Calculated properties

Zr4Cu3 (I4/mmm), (105) surface by DFT (r2SCAN) → electron work function 4.04 eV
galenobismutite (Bi<sub>2</sub>PbS<sub>4</sub>) by r²SCAN+rVV10 → formation enthalpy -0.52 eV/atom
Pd<sub>15</sub>ThY<sub>4</sub> (P4/mmm, tetragonal) by DFT (r2SCAN) → bulk modulus K 140 GPa
Ru<sub>16</sub>FeCa<sub>7</sub>O<sub>48</sub> (P-31m, trigonal) by DFT (r2SCAN) → atomic volume 12.3 Å3/atom
Al<sub>2</sub>CoFe<sub>4</sub> (R-3m, rhombohedral) by DFT (r2SCAN) → atomic volume 12.0 Å3/atom
WHfO<sub>5</sub> (C2/c, monoclinic) by hybrid DFT (HSE06) → net spin moment 0.00 μ_B/atom
CoMnB (110) surface (Fmmm, orthorhombic) by DFT (r2SCAN) → surface energy 2.51 J/m²
RuSr (Pm-3m, cubic), no spin by DFT (r2SCAN) → calculated band-gap energy 0.00 eV